With hybrid DFT (HSE06), we obtain for the N-N pair (N_O–N_O) in magnesia (charge +2, spin 1, about D2h symmetry, nucleus: Mg with 5 O at 2.03 to 2.11 Å and 1 N at 2.34 Å, 2.34 Å from the atom with the most spin, mean of 4 alike) (remark: the isotropic part lacks core polarization) an isotropic ²⁵Mg hyperfine coupling a of -2.63 MHz and an axial ²⁵Mg hyperfine coupling b (A∥ = a + 2b) of -0.55 MHz. Calculations on the Mg-Zr pair (Mg_Hf–Zr_Hf) in monoclinic hafnium dioxide (P21/c, #14) (charge -1, spin 1/2, about C1 symmetry, nucleus: Mg with 6 O at 2.02 to 2.24 Å, part of the defect, 2.17 Å from the atom with the most spin) with r²SCAN on HSE06 geometries (remark: this charge is never the stable one; the isotropic part lacks core polarization) yield an isotropic ²⁵Mg hyperfine coupling a of 1.96 MHz and an axial ²⁵Mg hyperfine coupling b (A∥ = a + 2b) of -0.19 MHz.